We ran PBEsol ΔSCF on r²SCAN+rVV10 geometries on a surface Mo atom (bonded to O and 10 Mo, and to I of the adsorbate; 1.1 Å below the adsorbate-free surface's top heavy atom) beside intact adsorbed SiH2I2 on Mo(110)-(2×1) with 0.5 ML of O in threefold hollow sites (areal coverage of 0.89 per square nanometer) (remark: its lab check passed, but had no case like this; at best metastable, as a reacted form is lower) and found that its Mo 3d5/2 core-electron binding energy (CEBE) from EF on a scale anchored to one measured line is 228.03 eV and its EB(Mo 3d5/2) − EB(substrate Mo 3d5/2) is 0.14 eV.